Computed values

MACE-MPA-0+D3(BJ) (machine-learned potential) predicts that AgHg2InSe2S2 (space group Fmm2, no. 42) has an average volume per atom of 27.0 Å³ per atom.
DFT-LDA predicts that Rb2CdSnCl6 (space group R-3) has a calculated band gap of 1.90 eV.